## GaAl₄P₅ [R3m, no. 160], (112̄0) surface, 5.8 Å film
DFT (PBE) results
CBM depth below vacuum: 5.10 eV

## Cd₂InGa₃S₈ [C2, no. 5]
DFT (r2SCAN) results
E_form: -0.80 eV atom⁻¹

## Nb₃VSe₄Te₄ [P3m1, no. 156], I substituting for Te (site 3 of 4), 8.33% I
PBE+D3(BJ) results
mean density of states in a window of roughly ±0.4 eV centred on EF: 0.675 states/eV per atom
spin polarization P close to the Fermi level: -4.42 %
M_tot per cell: 2.525 μB
largest local magnetic moment (spin contribution): 0.821 μB

## TiGe2O6 [C2]
rigid-ion Morse (force field) results
cell volume per atom: 17.6 Å3/atom

## InS [C2/m], sheet, 2 layers
PBE+D3(BJ) results
mean nearest-neighbour distance: 2.549 Å
out-of-plane distance between the outermost atoms: 7.428 Å
avg. interlayer spacing: 4.377 Å

## delta-titanium(II) hydride [Fm3̄m, no. 225], (111) surface, 10.2 Å film
DFT (PBEsol) results
mean density of states in a window of roughly ±0.2 eV centred on EF: 0.752 states/eV per atom

## Ti₂CoAl₃ [P4mm, no. 99], (110) surface, 4.1 Å film
DFT (r2SCAN) results
mean density of states in a window of roughly ±0.2 eV centred on EF: 1.042 states/eV per atom

## Pb₃BrI₅ [P3m1, no. 156], Te substituting for I (site 1 of 5), 1 in 20
HSE03 results
theoretical widest gap in the density of states around EF: 2.093 eV
theoretical HOMO-LUMO energy gap ΔEHL: 0.082 eV
M_tot per cell: 1 μB
largest local magnetic moment (spin contribution): 0.300 μB

## InGaAlAs₃ [P3m1, no. 156], Si substituting for Ga, 1 in 4
PBEsol+D3 results
remark: doubtful
M_tot per cell: 0.323 μB
largest local magnetic moment (spin contribution): 0.036 μB

## Ge3Si5 [Pm]
DFT (PBEsol) results
lattice parameter along the a axis: 6.756 Å
b-axis lattice constant: 3.916 Å
c-axis lattice parameter: 6.763 Å

## InGaSeTe [Cm, no. 8], two-dimensional crystal, 1 layer
DFT (r2SCAN) results
remark: doubtful
ionization energy: 5.62 eV

## defect chalcopyrite CdIn2Te4 [I-4], neutral Li interstitial, 35-atom cell, from the pure elements
PBE+D3(BJ) results
remark: doubtful
defect formation enthalpy ΔHf: -0.81 eV